Computed values

| compound | case | theory | remark | segregation energy referenced to an interstitial site in bulk MoSi2 (negative values favor segregation) [eV] |
|---|---|---|---|---|
| interstitial H at the coincidence interface of tetragonal MoSi2(110) with O-terminated α-quartz SiO2(0001) | lowest-energy interstitial site, 1 solute per 1.59 nm², 9:7 surface-cell coincidence, twist 19°, SiO2 strain 4.4% and 4% | r²SCAN | not checked against measurements; an idealized interface, with no sites tried inside the SiO2; the partner has distorted | -1.89 |